DFT results

Formula, Symmetry, System, Functional, Result
hexagonal HfTiCSb, P-6m2, -, PBEsol+DMFT, largest lasting moment of a d shell in the paramagnet 0.094 μB; largest instantaneous moment of a d shell 1.580 μB; mass enhancement of the quasiparticles 1.075
Ta5Nb3, P4/mmm, -, PBEsol+DMFT, largest lasting moment of a d shell in the paramagnet 0.146 μB; largest instantaneous moment of a d shell 1.736 μB; mass enhancement of the quasiparticles 1.048
orthorhombic PdAu5, Cmmm, on the lattice of NiAu5, PBEsol+DMFT, largest lasting moment of a d shell in the paramagnet 0.014 μB; largest instantaneous moment of a d shell 0.612 μB; mass enhancement of the quasiparticles 1.007
tetragonal TaRhCu2, I4/mmm, -, PBEsol+DMFT, largest lasting moment of a d shell in the paramagnet 0.039 μB; largest instantaneous moment of a d shell 1.207 μB; mass enhancement of the quasiparticles 1.021
cubic NiSiGe, F-43m, -, PBEsol+DMFT, largest lasting moment of a d shell in the paramagnet 0.034 μB; largest instantaneous moment of a d shell 0.985 μB; mass enhancement of the quasiparticles 1.083
orthorhombic LaMn2SbAs, Cmcm, -, PBEsol+DMFT, largest lasting moment of a d shell in the paramagnet 2.615 μB; largest instantaneous moment of a d shell 3.041 μB
tetragonal ScZrV2Bi2, I4mm, -, PBEsol+DMFT, largest lasting moment of a d shell in the paramagnet 0.634 μB; largest instantaneous moment of a d shell 2.014 μB; mass enhancement of the quasiparticles 1.475
trigonal HfNi2P2, P-3m1, -, PBEsol+DMFT, largest lasting moment of a d shell in the paramagnet 0.083 μB; largest instantaneous moment of a d shell 1.001 μB; mass enhancement of the quasiparticles 1.218
Heusler MnNi2Sb, Fm-3m, -, PBEsol+DMFT, largest lasting moment of a d shell in the paramagnet 3.609 μB; largest instantaneous moment of a d shell 3.735 μB
tetragonal La4Pd3O8, I4/mmm, +0.8% biaxial strain in the (001) plane, PBEsol+DMFT, largest lasting moment of a d shell in the paramagnet 0.240 μB; largest instantaneous moment of a d shell 0.945 μB; mass enhancement of the quasiparticles 1.859
tetragonal Cs2MoOBr5, I4mm, +1.5% biaxial strain in the (001) plane, PBEsol+DMFT, largest lasting moment of a d shell in the paramagnet 0.938 μB; largest instantaneous moment of a d shell 1.763 μB
rhombohedral TaNb2C2, R-3m, -, PBEsol+DMFT, largest lasting moment of a d shell in the paramagnet 0.083 μB; largest instantaneous moment of a d shell 1.679 μB; mass enhancement of the quasiparticles 1.063
tetragonal Ta2NbIn, P4/mmm, -, PBEsol+DMFT, largest lasting moment of a d shell in the paramagnet 0.020 μB; largest instantaneous moment of a d shell 1.673 μB; mass enhancement of the quasiparticles 1.018
tetragonal Mn2FeAl3, P4/mmm, -, PBEsol+DMFT, largest lasting moment of a d shell in the paramagnet 2.127 μB; largest instantaneous moment of a d shell 2.669 μB
tetragonal CoPt8, I4/mmm, at 5 GPa, PBEsol+DMFT, largest lasting moment of a d shell in the paramagnet 1.772 μB; largest instantaneous moment of a d shell 1.993 μB
HfNbCN, I41md, -, PBEsol+DMFT, largest lasting moment of a d shell in the paramagnet 0.063 μB; largest instantaneous moment of a d shell 1.642 μB; mass enhancement of the quasiparticles 1.066